DFT results

Crystal; Space group; Functional; Density [g/cm³]; Energy above competing phases [meV/atom]; Cohesive energy [eV/atom]
SrGeIrO6; P312; r2SCAN meta-GGA; 6.16; 4; 5.03